Simulation summary

crystal, case, method, remark, result
adsorbed CF2 on the Si0.5Ge0.5(100)-2×1 surface with singly Cl-terminated dimers (one Cl per dimer atom), "molecular adsorbate, areal density 0.82 nm⁻²", r2SCAN+rVV10, "one random arrangement of the alloy; at best metastable, as a reacted form is lower in r2SCAN+rVV10", closest-contact distance between adsorbate C and surface Cl atoms not bonded to each other 3.21 Å; largest change in C-F bond length on adsorption -0.001 Å
"W(CO)6 adsorbed on Si(100)-(2×1), with one Cl on each dimer atom", "coverage 0.85 per nm², intact", r2SCAN+rVV10, -, closest-contact distance between adsorbate C and surface Cl atoms not bonded to each other 3.17 Å; largest change in W-C bond length on adsorption -0.013 Å